With r2SCAN+U, we obtain for Cr₈FeMg₃O₁₆ in P1 a band gap pressure coefficient of 1.1 meV/GPa, a calculated dE_g/d ln V of -0.21 eV, a d ln μ/d ln V of the magnetic moment μ of 0.20 and a bulk modulus B of 188 GPa.

With r2SCAN, we obtain for Ga₂O₅Ti in C2/c a band gap pressure coefficient of 6.1 meV/GPa, a calculated dE_g/d ln V of -1.33 eV, a calculated change in the smallest direct energy gap per unit volumetric strain of -1.33 eV and a bulk modulus B of 217 GPa.

With r2SCAN, we obtain for LiCdBO3 in P-6 a band gap pressure coefficient of 32.8 meV/GPa, a calculated dE_g/d ln V of -3.11 eV, a calculated change in the smallest direct energy gap per unit volumetric strain of -4.56 eV and a bulk modulus B of 94.9 GPa.

With r2SCAN+rVV10, we obtain for C₉H₁₀N₄O₂ in P1̄ a band gap pressure coefficient of -141 meV/GPa, a calculated dE_g/d ln V of 1.81 eV, a calculated change in the smallest direct energy gap per unit volumetric strain of 1.81 eV and a bulk modulus B of 12.8 GPa.